Simulation summary

mBEEF gives a (110) slab of AlRuCrHf (F4̄3m) (film thickness 15.4 Å) an electron work function of 4.46 eV.
GGA-PBEsol gives YAuCuSi2 (I-4m2) an incompressibility of 131 GPa.
HSE06@PBE predicts that a freestanding sheet of ordered GaSe₀.₅S₀.₅ (R3m) (2-layer) (remark: doubtful) has an electron affinity (EA) of 3.82 eV.
r2SCAN+rVV10 gives Li substituting for Ge in alpha-PbO2-type GeO2 (Pbcn) (1 in 8) a total magnetic moment per cell of 3 μB and a highest spin moment of any atom of 0.556 μB.
r2SCAN meta-GGA predicts that a neutral palladium vacancy (site 1 of 5) in Pd₁₂Zr₃Mg (P4/mmm) (32-atom supercell, elemental reference states) has a defect formation energy of 1.74 eV.
GGA-PBEsol gives a (001) slab of MnV₁₀ (C2/m) (film thickness 4.9 Å) a density of states within about 0.2 eV of the Fermi energy of 1.447 states/eV per atom, a spin polarization near EF of -5.95 % and a highest spin moment of any atom of 0.776 μB.
GGA-PBEsol predicts that a (110) slab of Ga₂AgPd₈ (C2/m) (film thickness 11.4 Å) has a surface energy γ of 1.78 J/m².
HSE06 hybrid DFT predicts that Bi₂Sb₂Te₃ (R3̄m) (remark: doubtful: it includes the strain energy of another functional's geometry) has a ΔEf of -0.09 eV/atom.